With DFT (PBEsol), we obtain for Co2NiPtSi8 (I4/mmm) a ΔH_mix relative to CoNiSi4 (P4/mmm) and CoPtSi4 (P4/mmm) of 10.78 meV/atom.